DFT results

| compound | case | method | remark | result |
|---|---|---|---|---|
| gas-phase reaction Ti(CH2tBu)Cl3 → TiCl3 + CH2tBu | - | r²SCAN-D4//PBE0-D3(BJ) | - | bond strength as the dissociation enthalpy at T = 298 K 213.8 kJ/mol |
| amorphous In-Ga-Zn-O (In:Ga:Zn = 1:2:1) | Ga atom (bonded to 4 O; 3.02 Å from the defect) at interstitial H (charge -1; as H on metal; nearest metals Ga at 1.7 Å, Zn at 1.7 Å, Ga at 2.5 Å, Zn at 2.7 Å and Ga at 3.0 Å) | DFT-r2SCAN | such values missed their lab check; a learned potential made the glass; usually not the lowest form at this charge; includes a lasting rearrangement of the glass | C_Q (e²qQ/h) of ⁷¹Ga -22.3 MHz; electric field gradient asymmetry parameter 0.85 |
| low-density amorphous structure of InGaZnO4 at 5.24 grams per cubic centimetre | O atom (bonded to 2 In and 2 Ga; to 2 In and 1 Ga without the defect; 2.75 Å from the defect) at an O vacancy holding two H (charge 0; as two H on metals; the missing O was bonded to 1 In, 1 Ga and 1 Zn; nearest metals Ga at 1.7 Å, Zn at 1.8 Å, In at 2.7 Å, Zn at 2.8 Å and In at 3.5 Å) | HSE06 on r²SCAN geometries | such values missed their lab check; a learned potential made the glass | ¹⁷O quadrupole coupling C_Q (eQV_zz/h) 2.36 MHz |
| atomic fluorine incorporated interstitially in tetragonal MoSi2 just below its Si-terminated (112) facet | least strongly bound atom of the F adlayer (4.8 nm⁻², 4 per cell), lowest-energy site at a depth of up to 2.15 Å, other adatoms remaining on the surface | rev-vdW-DF2 | a host atom moved far off its site | frequency ν of the softest of the three localized F modes with the host held fixed 224 cm^-1; intermediate frequency among the three frozen-host vibrational modes of the fluorine atom 295 cm^-1; F vibrational frequency (highest of three modes, frozen lattice) 443 cm^-1 |
| P21/c monoclinic phase of HfO2 with C dopants occupying 6.25% of cation sites | fully relaxed, single Hf30C2O64 SQS | DFT-HSE06 | not checked against measurements | theoretical band-gap energy (counting any defect levels) 5.82 eV |
| an isolated pair of neutral Mn and Kr atoms | lowest electronic state found, spin-unrestricted | scalar-relativistic Hartree-Fock | unlike r2SCAN's | 2M_S at R = 1.3 Å 5; 2M_S at R = 1.4 Å 5; 2M_S at R = 1.5 Å 5 |
| polar Pca2₁ phase of ZrO2 with 3.12 cat.% Zn and 3.12 cat.% Mo | at zero stress, single quasirandom Zr30ZnMoO64 supercell without domain walls, tensor axes: 1 long axis, 3 along P (P = 0 in fluorite) | DFT-HSE06 | not checked against measurements | C44 79 GPa; C55 60 GPa; C66 96 GPa |
| a shorted capacitor of polar (Pca21) Hf0.5Zr0.5O2 (001) between Mo(110) electrodes | 8 cation planes thick, ordered alloy, at -1% biaxial strain, bcc Mo strained to fit the film, abrupt single-domain model, polarization counted from cubic fluorite | LDA on r²SCAN+rVV10 geometries | the same calculation in r2SCAN+rVV10 missed its lab check; includes any change in the interface's bonding | change in electron Schottky barrier height on polarization reversal (P away from minus toward the electrode) 0.00 eV |
| the reaction Ti(N(CH3)2)2* → Ti(CH3NCH2)(N(CH3)2)* + H* on N/Ti-terminated TiN(100) | - | RPBE//rev-vdW-DF2 | this method puts whole depositions too far uphill | ΔE of reaction with adsorbates at infinite separation 0.58 eV |
| m-ZrO2(-111) hydroxylated with 4.5 bridging OH nm⁻² | MoO2Cl2 adsorbed on a full inhibitor layer of aniline (bound by aniline + OH* → C6H6N* + H2O; 2.3 per nm²), less one molecule per cell,, supercell area 1.33 nm², p_gas = 10 Pa | transition-state theory on r²SCAN+rVV10 | not checked against measurements; with estimated vibrations | log10 θ_mol,eq (fractional, non-reactive) at 400 °C 0.0 |
| intermediate of the gas-phase oxidative addition Mo(CH2CHCH2)Cp(CO) + Si2H6 → Mo(CH2CHCH2)(SiH3)2Cp(CO) | 2S+1 = 1, both reactant-side and product-side bonds present | ωB97X-D3(BJ) | - | breaking Si–Si bond length 2.79 Å; bond order (Mayer) of the cleaving Si–Si bond 0.21; Mo-Si distance, shorter of the reaction's new bonds 2.53 Å; bond order from Mayer analysis of the shorter Mo–Si bond formed on going from reactants to products 0.78; Mo–Si bond length (longer bond formed by the reaction) 2.55 Å; Mayer bond order (MBO) of the longer Mo–Si bond made in the reaction 0.76 |
| indium gallium oxide (amorphous, 3 In per 1 Ga) | O atom (neighbours Ga at 1.91 Å (which has 5 O), In at 2.15 Å (5 O), In at 2.20 Å (5 O), In at 2.51 Å (6 O); 2.63 Å from the defect) at an O vacancy (charge +1; the missing O was bonded to 3 In and 1 Ga; nearest metals In at 2.1 Å, In at 2.1 Å, Ga at 2.4 Å, In at 2.6 Å and In at 3.6 Å) | LAK on r²SCAN geometries | not checked against measurements; a learned potential made the glass; it may ionize in a larger cell; this form is never the stable one in HSE06 | Fermi contact coupling A_iso of ¹⁷O -47.7 MHz; smallest-magnitude ¹⁷O A-tensor principal component -39.8 MHz; intermediate-magnitude principal component of the oxygen-17 hyperfine interaction -40.1 MHz; ¹⁷O hyperfine principal value (largest in magnitude) -63.3 MHz |
| α-cristobalite SiO2(101) slab with single (Q3) silanols at a coverage of 4.9 nm⁻² | surface O atom (bonded to H and Si, and to Hf of the adsorbate; donating an H bond to O; 0.1 Å below the adsorbate-free surface's top heavy atom) beside the adsorbed product of the step O-H* + HfBr4 → O-HfBr3* + HBr, surface concentration Γ = 0.61 nm⁻² | HSE06 ΔSCF on r²SCAN+rVV10 geometries | its lab check passed, but had no case like this; the product may have lower forms | binding energy E_b of the oxygen 1s level with respect to the vacuum level of the surface without adsorbates (calibrated to one measured line) 539.27 eV; binding energy offset of the oxygen 1s photoemission peak from the substrate's own peak 1.31 eV |
| deprotonation of [Ce(HSO4)(H2O)7]²⁺ in water to give [Ce(SO4)(H2O)7]⁺ and H⁺ | ligand, in any protonation state: sulfate | PBE0-D3(BJ)/SMD//B3LYP-D4 with no outer waters and a literature proton hydration energy | the same calculation in ωB97M-V/SMD missed its lab check; the method's mean absolute error on like measurements is 4.1 log units | acid dissociation exponent at 25 °C -1.9 |
| unsupported 12-cation-layer (101) slab cleaved from ferroelectric o-HfO2 (Pca21) | polar axis along c, 1×2 supercell, 1 O²⁻ transferred from the negative to the positive surface per 73 Å² | r²SCAN+rVV10 | not checked against measurements | effective coordination number in cation layer 1, counted from the positively polarized surface 4.9; effective coordination number in cation layer 2, counted from the positively polarized surface 6.2; effective coordination number in cation layer 3, counted from the positively polarized surface 6.8; effective coordination number in cation layer 4, counted from the positively polarized surface 6.8; effective coordination number in cation layer 5, counted from the positively polarized surface 6.8; effective coordination number in cation layer 6, counted from the positively polarized surface 6.8 |
| the gas-phase protolysis WCl5 + HI → WCl4I + HCl | - | transition-state theory with Eckart tunneling on PBE0-D3(BJ)//ωB97X-D3(BJ) | the same calculation in ωB97M-V missed its lab check on rates; strong spin-orbit coupling is left out | log10(k_∞/cm³ molecule⁻¹ s⁻¹) at 100 °C -14.2; log10(k_∞/cm³ molecule⁻¹ s⁻¹) at 200 °C -13.9; log10(k_∞/cm³ molecule⁻¹ s⁻¹) at 300 °C -13.8; log10(k_∞/cm³ molecule⁻¹ s⁻¹) at 400 °C -13.6 |
| gaseous Si(GeH3)Cl3 | - | PBE0-D3(BJ) | - | Si-Ge bond length (central atom to ligand) 2.362 Å; Si-Cl bond length (central atom to ligand) 2.044 Å; intrinsic atomic orbital charge on the central Si 0.89 e; Bader partial charge on the Si centre 2.18 e |
| clean Si(100)-p(2×2) with buckled dimers | N atom (bonded to O and Co, and to Si of the surface) of intact adsorbed Co(CO)3(NO), surface concentration Γ = 0.85 nm⁻² | r²SCAN ΔSCF on r²SCAN+rVV10 geometries | not checked against measurements | initial-state part of the N 1s shift (relative to N bonded to O and Co in gaseous Co(CO)3(NO)) -3.01 eV |
| aqueous oxidation of the Si-Si bond of Si(AsH2)(SiH3)(OH)-SiH3 (a cluster model of silicon with arsenic) by HO2⁻ | multistep oxidation in 1 M etchant with 3 extra explicit solvent waters | PBE0-D3(BJ)/SMD//B3LYP-D4 | this method missed its lab check | G_rel of the reactant complex (RC) at 25 °C, with the infinitely separated reactants set to zero -16.8 kJ/mol; free energy of the Si–O bond-forming transition state TS1 relative to the isolated reactants at 25 °C 25.4 kJ/mol; free energy of the adduct intermediate relative to the isolated reactants at 25 °C -1.0 kJ/mol; Gibbs free energy of TS2 (Si–O formation, Si–Si and O–O cleavage, H transfer) relative to the separated reactants at 25 °C 13.9 kJ/mol; ΔG(separated reactants → product complex) at 25 °C -513.4 kJ/mol |
| aluminium nitride | H_N, off-site H (H_i-vacancy-like), q = -1, total spin moment 1 μ_B | DFT-HSE06 | from a small supercell, whose images affect the defect strongly | hydrogen–aluminum separation for the 6th closest Al in the combined coordination environment of H and its unrelaxed site 3.18 Å |
| amorphous In-Ga-Zn-O (In:Ga:Zn = 4:1:1) | O atom (neighbours Zn at 2.04 Å (which has 4 O), In at 2.09 Å (5 O), Ga at 2.11 Å (5 O), In at 2.16 Å (6 O); 2.79 Å from the defect) at interstitial H (charge -1; as H on metal; nearest metals In at 1.9 Å, In at 2.1 Å, In at 2.9 Å, In at 3.0 Å and Zn at 3.4 Å) | LAK on r²SCAN geometries | such values missed their lab check; a learned potential made the glass; usually not the lowest form at this charge | ¹⁷O quadrupole coupling C_Q (eQV_zz/h) -1.65 MHz; electric field gradient asymmetry parameter 0.51 |
| corundum (aluminum(III) oxide) | nearest-neighbor V_Al–V_O pair, charge-state-specific ground-state geometry | DD-r²SCAN | the supercell may bias an open shell's anisotropy; not checked against measurements | linear strain dependence of the formation energy under in-plane biaxial tension on (001), defect charge +1, Fermi level pinned at the valence band edge -32 meV/%; strain sensitivity of the defect formation energy under [100] uniaxial tensile stress, signed minimum over orientations (q = +1, Fermi level at VBM) -42 meV/%; maximum strain derivative of the defect formation energy over orientations, uniaxial tension along [100], charge state +1, Fermi level at the VBM 17 meV/% |
| bare W(110) | reaction Hf(NMe2)4 → C8H23HfN4* + H* (by C-H scission; Hf(NMe2)4 = tetrakis(dimethylamido)hafnium) at a full inhibitor layer of hexamethyldisilazane (bound by SiMe3(NHSiMe3) → Si2C6H18N* + ½ H2; 2.0 per nm²), 1.48 nm² cell | optB88-vdW//r²SCAN+rVV10 | not checked against measurements; an unconfirmed saddle; the inhibitors move aside, over an unknown barrier | TS energy relative to separated reactants 0.44 eV; surface reaction barrier starting from the adsorbed state 1.23 eV; increase in TS energy caused by the inhibitor, relative to the uninhibited surface, each at its best site 3.36 eV |
| Mo(NH2)I4* decomposition to Mo(NH)I4* + H* over Mo/N-terminated β-Mo2N(001) | - | harmonic transition-state theory on optB88-vdW//rev-vdW-DF2 | the same calculation in rev-vdW-DF2 missed its lab check on barriers; a pose with a barely broken bond is lower; close to its periodic image, so may depend on the cell's size | log10 of the site-normalized backward rate constant in s⁻¹ at unit coverages, 300 °C 3.6 |